Simulation summary

Within DFT-PBEsol, Mg2BiSbO6 (R-3) is found to have a bulk modulus of 128 GPa.

Within DFT-PBEsol, the tungsten titanium carbide WTiC$_{2}$ (P31m, trigonal) is found to have a bulk modulus of 255 GPa.